Sr2CaNBi in P4/mmm / DFT-LDA (remark: doubtful: the cell and its end members may not have kept one structure) / ΔE$_{mix}$ vs. Pm-3m Ca$_3$NBi and Pm-3m Sr$_3$NBi 15.11 meV per atom